Calculated properties

r²SCAN run on AcIrGaSn2 [I4mm] finished: formation energy = -0.71 eV per atom
r2SCAN+rVV10 run on VO2(NO3) [P21/m], (001) surface finished: semilocal ionisation energy = 8.69 eV, semilocal electron affinity = 6.77 eV
r²SCAN run on Th2InGe2 [P4/mbm] finished: density = 9.64 g/cm³, energy above competing phases = 98 meV/atom, cohesive energy = 5.05 eV/atom, states at Fermi level = 0.70 per eV per atom
r²SCAN run on LaIr3B2 [P6/mmm] finished: formation energy = -0.71 eV per atom